Simulation summary

According to HSE06+D3, a substitutional Pd impurity at the Mo site in trigonal zirconium(IV) molybdate (ZrMo2O8) (P-3m1, No. 164) (with 25% palladium) has an average distance from the impurity site to the 4 nearest atoms of 1.783 angstrom. At the r2SCAN level, a substitutional Si impurity at the O site (4-fold site) in orthorhombic plumbic oxide (PbO2) (Pnma, No. 62) (substitution level 1/16) shows an average distance from the impurity site to the 4 nearest atoms of 1.854 angstrom and a ΔV/V (per-atom volumes) of 20.30 %.